Computed values

ClCsF$_{2}$Tl in Imm2, no. 44 by r2SCAN+D3(BJ) → orientationally averaged effective hole mass (harmonic average) 0.961 m_0
In$_{2}$O$_{3}$ (indium oxide) in P3$_{1}$21, no. 152, ε$_{biax}$ = -1% in the (11$\bar{2}$0) plane by r2SCAN+rVV10 (remark: doubtful) → orientationally averaged effective hole mass (harmonic average) 1.966 m_0
CdMgO$_{8}$W$_{2}$ in P2, no. 3, cell parameters taken from MgZnW$_{2}$O$_{8}$ by optB88-vdW (remark: doubtful) → orientationally averaged effective hole mass (harmonic average) 1.589 m_0
Sr2TiSnO6 in I4/m, on the lattice of Sr2HfSnO6 by PBEsol (remark: doubtful) → orientationally averaged effective hole mass (harmonic average) 1.710 m_0